Simulation summary

With PBEsol, we obtain for NiAl in P3m1 a D(E) averaged from about 0.2 eV below to about 0.2 eV above EF of 0.584 states/eV per atom, a direction-averaged Drude plasma frequency of 4.122 eV, an intraband plasma frequency ωp (E ∥ ab) of 4.133 eV, a Drude plasma energy ħω_p along the c axis of 4.100 eV, a ρ0λ averaged over transport directions of 12.48 10⁻¹⁶ Ω m² and a basal-plane ρλ of 11.42 10⁻¹⁶ Ω m².
With optB88-vdW, we obtain for Ru3Rh2Ag in P3m1 a D(E) averaged from about 0.2 eV below to about 0.2 eV above EF of 1.161 states/eV per atom.
With PBEsol, we obtain for Pb5Si3 in Amm2 a D(E) averaged from about 0.2 eV below to about 0.2 eV above EF of 0.438 states/eV per atom.
With PBEsol, we obtain for Cd2SnSiAs4 in I-42m a D(E) averaged from about 0.2 eV below to about 0.2 eV above EF of 0.106 states/eV per atom, an arithmetic mean of the Voigt and Reuss shear moduli of 24.67 GPa, a polycrystalline Young's modulus (Hill) of 65.06 GPa, a C11 of 78.50 GPa, a C12 of 48.65 GPa and a C13 of 48.96 GPa.
With vdW-DF-cx, we obtain for Pt3TeS2Se3 in Cm (ε = -3% along [010], all other strain components zero) a D(E) averaged from about 0.2 eV below to about 0.2 eV above EF of 0.159 states/eV per atom.
Calculations on MAX-phase Nb2GeC with LDA yield a D(E) averaged from about 0.2 eV below to about 0.2 eV above EF of 0.367 states/eV per atom.
With HSE06, we obtain for ZrN in P6_3/mmc a D(E) averaged from about 0.2 eV below to about 0.2 eV above EF of 0.224 states/eV per atom and an average electron speed at the Fermi level of 7.902 10⁵ m/s.
Calculations on FeIr2Rh in I-4m2 with HISS yield a D(E) averaged from about 0.2 eV below to about 0.2 eV above EF of 0.403 states/eV per atom, a near-EF spin polarization of 7.34 % and a max. atomic spin moment ms of 3.677 μB.
Calculations on TiN (+2.4% biaxial strain parallel to (111)) with PBEsol yield a D(E) averaged from about 0.2 eV below to about 0.2 eV above EF of 0.421 states/eV per atom, an average electron speed at the Fermi level of 6.958 10⁵ m/s, a direction-averaged Drude plasma frequency of 7.682 eV, an intraband plasma frequency ωp (E ∥ ab) of 7.569 eV, a Drude plasma energy ħω_p along the c axis of 7.904 eV and a ρ0λ averaged over transport directions of 6.081 10⁻¹⁶ Ω m². In the lab, unstrained TiN (Fm-3m) shows a plasma energy of 7 eV.
With vdW-DF-cx, we obtain for MoPt2 in Immm (+1.6% biaxial strain in the (100) plane) a D(E) averaged from about 0.2 eV below to about 0.2 eV above EF of 0.644 states/eV per atom, an average electron speed at the Fermi level of 5.091 10⁵ m/s, a strain energy of 14.13 meV per atom and an average in-plane stress (σxx + σyy)/2 (tensile > 0) of 8.914 GPa.
Calculations on V2AlZn5 in C222 with HSE06 yield a D(E) averaged from about 0.2 eV below to about 0.2 eV above EF of 0.275 states/eV per atom, a near-EF spin polarization of -93.15 % and a max. atomic spin moment ms of 2.402 μB.
Calculations on LaPt2Ge2 in I4/mmm with PBEsol yield a D(E) averaged from about 0.2 eV below to about 0.2 eV above EF of 0.633 states/eV per atom.
With optB88-vdW, we obtain for InAlZn2 in P4/mmm a D(E) averaged from about 0.2 eV below to about 0.2 eV above EF of 0.356 states/eV per atom.
With PBEsol, we obtain for Hf4LiCu in Cmmm a D(E) averaged from about 0.2 eV below to about 0.2 eV above EF of 0.551 states/eV per atom, an arithmetic mean of the Voigt and Reuss shear moduli of 54.89 GPa, a polycrystalline Young's modulus (Hill) of 139.6 GPa, a VRH Poisson's ratio of 0.272, a longitudinal sound velocity vl (polycrystalline) of 3.862 km/s and a transverse acoustic velocity vT in polycrystalline form of 2.162 km/s.
Calculations on ZrTiSe2Te2 in P3m1 (ε = +1% along [11-20], all other strain components zero) with HSE06+D3(BJ) yield a D(E) averaged from about 0.2 eV below to about 0.2 eV above EF of 0.194 states/eV per atom, a strain energy of 0.871 meV per atom and a stress along the uniaxial loading direction (positive for tension) of 1.070 GPa.
Calculations on TiPt5 in Cmmm (at the lattice parameters of TiRu5) with BEEF-vdW yield a D(E) averaged from about 0.2 eV below to about 0.2 eV above EF of 0.782 states/eV per atom.